Task: estimate the optB86b-vdW on r2SCAN geometries result for Be dissolved in cubic TiC (Fm-3m) (element-rich limits at μ_i = μ_i(pure element) or where a vacancy formation energy reaches zero, other compounds neglected) (remark: the same calculation in r2SCAN missed its lab check).
Answer: activation energy for C-vacancy-mediated diffusion at equilibrium under Ti-rich conditions, referenced to the most stable site 2.00 eV and activation energy for C-vacancy-mediated diffusion at equilibrium under C-rich conditions, referenced to the most stable site 3.33 eV

Task: estimate the RPBE on r2SCAN geometries result for Rh dissolved in cubic ZrC (Fm-3m) (element-rich limits at μ_i = μ_i(pure element) or where a vacancy formation energy reaches zero, other compounds neglected) (remark: the same calculation in r2SCAN missed its lab check).
Answer: activation energy for C-vacancy-mediated diffusion at equilibrium under Zr-rich conditions, referenced to the most stable site 2.13 eV and activation energy for C-vacancy-mediated diffusion at equilibrium under C-rich conditions, referenced to the most stable site 4.73 eV

Q: What does RPBE on r2SCAN geometries give for Os dissolved in cubic HfC (Fm-3m) (element-rich limits at μ_i = μ_i(pure element) or where a vacancy formation energy reaches zero, other compounds neglected) (remark: the same calculation in r2SCAN missed its lab check)?
A: The activation energy for C-vacancy-mediated diffusion at equilibrium under Hf-rich conditions, referenced to the most stable site is 4.96 eV and the activation energy for C-vacancy-mediated diffusion at equilibrium under C-rich conditions, referenced to the most stable site is 8.32 eV.

Q: What does optB86b-vdW on r2SCAN geometries give for Au dissolved in hexagonal WC (P-6m2) (element-rich limits at μ_i = μ_i(pure element) or where a vacancy formation energy reaches zero, other compounds neglected) (remark: the same calculation in r2SCAN missed its lab check; this route is in doubt)?
A: The activation energy for C-vacancy-mediated diffusion at equilibrium under W-rich conditions, referenced to the most stable site is 8.91 eV and the activation energy for C-vacancy-mediated diffusion at equilibrium under C-rich conditions, referenced to the most stable site is 10.38 eV.